Within r2SCAN on HSE06 geometries, substitutional tantalum on the zirconium site next to substitutional gallium on the zirconium site in monoclinic zirconium oxide in P2$_1$/c (charge -1, spin 1/2, about C1 symmetry, nucleus: O with 3 Zr at 2.14 to 2.25 Å and 1 Ta at 2.22 Å, 2.22 Å from the atom with the most spin) (remark: in a test radical the isotropic part was over 25% off the all-electron value) is found to have an isotropic ¹⁷O HFCC of 0.19 MHz and a ¹⁷O dipolar hyperfine coupling T (A∥ = a$_{iso}$ + 2T) of -2.03 MHz.
Substitutional zirconium on the hafnium site next to substitutional nitrogen on the oxygen site in monoclinic hafnium dioxide (charge +2, spin 1/2, on the O site with 3 Hf at a mean 2.08 Å, about C1 symmetry, nucleus: O with 3 Hf at 2.05 to 2.11 Å, 2.69 Å from the atom with the most spin) was studied in r2SCAN on HSE06 geometries (remark: in a test radical the isotropic part was over 25% off the all-electron value), where its isotropic ¹⁷O HFCC equals -10.9 MHz and its ¹⁷O dipolar hyperfine coupling T (A∥ = a$_{iso}$ + 2T) equals -5.74 MHz.
Within PBEsol on HSE06 geometries, substitutional rhodium on the aluminum site in alpha-aluminium oxide (charge -3, spin 1/2, about C1 symmetry, nucleus: O with 3 Al at 1.78 to 1.88 Å, 2.56 Å from the atom with the most spin) (remark: this charge is never the stable one) is found to have an isotropic ¹⁷O HFCC of -19.2 MHz, a ¹⁷O dipolar hyperfine coupling T (A∥ = a$_{iso}$ + 2T) of -4.10 MHz, a ¹⁷O quadrupolar coupling constant C$_Q$ of 2.60 MHz and a site spin magnetisation (Voronoi-cell integration) of 0.030 electrons.
Substitutional lithium on the gallium site next to substitutional iron on the gallium site in β-gallia in C2/m (charge -1, spin 2, on the Ga site with 4 O at a mean 1.84 Å and the Ga site with 6 O at a mean 2.00 Å, about C1 symmetry, nucleus: O with 2 Ga at 1.84 to 1.85 Å and 1 Fe at 1.93 Å, 1.93 Å from the atom with the most spin) was studied in PBEsol on HSE06 geometries, where its isotropic ¹⁷O HFCC equals -16.2 MHz, its ¹⁷O dipolar hyperfine coupling T (A∥ = a$_{iso}$ + 2T) equals 2.11 MHz, its ¹⁷O quadrupolar coupling constant C$_Q$ equals 6.07 MHz and its site spin magnetisation (Voronoi-cell integration) equals 0.111 electrons.
Within r2SCAN on HSE06 geometries, Zr on Y's site in cubic Y2O3 in Ia-3 (charge 0, spin 1/2, on the Y site with 6 O at a mean 2.28 Å, about C3 symmetry, nucleus: O with 1 Zr at 2.25 Å and 3 Y at 2.29 to 2.33 Å, 2.25 Å from the atom with the most spin, mean of 3 alike) (remark: in a test radical the isotropic part was over 25% off the all-electron value) is found to have an isotropic ¹⁷O HFCC of -4.62 MHz and a ¹⁷O dipolar hyperfine coupling T (A∥ = a$_{iso}$ + 2T) of -1.52 MHz.